Computed values

## amorphous InZnO_x (In/Zn = 1/2), Zn atom (bonded to 5 O; 2.48 Å from the defect) at interstitial H (charge -1; as a hydroxyl; nearest metals Zn at 2.5 Å, In at 2.8 Å, Zn at 2.9 Å, Zn at 3.1 Å and In at 3.1 Å)
HSE06 on r²SCAN geometries results
remark: such values missed their lab check; a learned potential made the glass; it may ionize in a larger cell; metals trap two of the electrons, and in HSE06 such forms are almost never as stable as charge +1
⁶⁷Zn quadrupolar coupling constant C_Q: 10.3 MHz

## amorphous InZnO_x (In/Zn = 1/5), Zn atom (bonded to 4 O; 3.70 Å from the defect) at an O vacancy (charge 0; the missing O was bonded to 2 In and 2 Zn; nearest metals In at 1.2 Å, Zn at 2.0 Å, In at 2.5 Å, Zn at 2.7 Å and Zn at 3.6 Å)
HSE06 on r²SCAN geometries results
remark: such values missed their lab check; a learned potential made the glass
⁶⁷Zn quadrupolar coupling constant C_Q: -23.9 MHz

## amorphous GaZnO_x (Ga/Zn = 1/5), Zn atom (bonded to 4 O; to 5 O without the defect; 2.02 Å from the defect) at an O vacancy (charge +2; the missing O was bonded to 1 Ga and 2 Zn; nearest metals Zn at 2.0 Å, Zn at 2.7 Å, Ga at 2.7 Å, Zn at 2.8 Å and Zn at 3.0 Å)
LAK on r²SCAN geometries results
remark: such values missed their lab check; a learned potential made the glass; includes a lasting rearrangement of the glass
⁶⁷Zn quadrupolar coupling constant C_Q: 22.0 MHz